At the r2SCAN level, tetragonal Nb2PtCu in P4/mmm shows a K0 of 208 GPa. At the r2SCAN level, half-Heusler ThPtSn shows a K0 of 117 GPa. According to r2SCAN+rVV10, triclinic Ta2RuTe4 in P-1 has a K0 of 46 GPa. At the r2SCAN level, Sc4Rh2PdCu in R-3m shows a K0 of 128 GPa. At the r2SCAN level, orthorhombic Sc2PtS in Cmcm shows a K0 of 115 GPa. According to r2SCAN, trigonal BaCaAg2Au2 in P-3m1 has a K0 of 53 GPa. As measured, WO3 (P21/c) has a bulk modulus of 27 GPa. According to r2SCAN, WO3 in P63cm has a K0 of 124 GPa. At the r2SCAN level, tetragonal ThTc2Si2 in I4/mmm shows a K0 of 158 GPa.